{"formula": "KRbLaSbSe4", "sg": "P2/m", "xc": "DFT-PBEsol", "mean high-frequency relative permittivity": 7.356, "long-wavelength refractive index n_∞ averaged over polarisation directions": 2.712, "wavenumber of the lowest-lying optical phonon at the Brillouin zone centre (negative if imaginary) [cm⁻¹]": 13.08}
{"formula": "AcAlTe2", "sg": "P2_1/m", "xc": "DFT-r2SCAN", "mean high-frequency relative permittivity": 12.58, "long-wavelength refractive index n_∞ averaged over polarisation directions": 3.547}
{"formula": "Sc3BiAs4O16", "sg": "P2", "xc": "DFT-PBEsol", "mean high-frequency relative permittivity": 4.860, "long-wavelength refractive index n_∞ averaged over polarisation directions": 2.205}
{"formula": "BaO3", "sg": "Aea2", "case": "at 5 GPa", "xc": "DFT-PBEsol", "mean high-frequency relative permittivity": 3.406, "long-wavelength refractive index n_∞ averaged over polarisation directions": 1.845}
{"formula": "Ba6ZrSe5S3", "sg": "Fmm2", "xc": "DFT-PBEsol", "mean high-frequency relative permittivity": 5.350, "long-wavelength refractive index n_∞ averaged over polarisation directions": 2.313}
{"formula": "ordered Sr0.5Ca0.5O2", "sg": "C2/m", "xc": "DFT-r2SCAN", "mean high-frequency relative permittivity": 3.130, "long-wavelength refractive index n_∞ averaged over polarisation directions": 1.769}
{"formula": "LiCu3TiTe4", "sg": "P-43m", "case": "+4.5% (111) biaxial strain, out-of-plane dimension fixed", "xc": "HLE16", "remark": "doubtful", "mean high-frequency relative permittivity": 6.389, "long-wavelength refractive index n_∞ averaged over polarisation directions": 2.528}
{"formula": "CsRb3Ca4As2Sb2", "sg": "I4mm", "xc": "DFT-PBEsol", "mean high-frequency relative permittivity": 6.210, "long-wavelength refractive index n_∞ averaged over polarisation directions": 2.492}